Simulation summary

PW6B95-D3(BJ)//ωB97X-D3(BJ) gives the gas-phase ligand exchange Ga(CH3)3 + SiH3N(CH3)2 → Ga(N(CH3)2)(CH3)2 + SiH3CH3 (remark: not checked against measurements) a reaction enthalpy ΔH_r (298 K) of -18.3 kJ/mol. RPBE//PBE0-D3(BJ) gives the gas-phase reaction CH3CH(CH3)NCCHNC(CH3)CH3 → CH3C(CH3)NCH + CH3CH(CH3)NC (remark: not checked against measurements) a heat of reaction, ΔH, at 298 K of 160.2 kJ/mol.